GGA-PBE predicts that TiCo2PdSi8 [P4/mmm] has a density of states within about 0.4 eV of the Fermi level of 0.327 states/eV per atom.
PBE+D2 gives In3NSb2 [Immm] (at 4.5 GPa) a computed band gap of 0.00 eV.
GGA-PBE predicts that SnHfSi2S8 [Pmmm] has a volume of 20.9 Å³/atom.
rSCAN gives SnSi2 [P6/mmm] a density of states at the Fermi level of 0.565 states/eV per atom.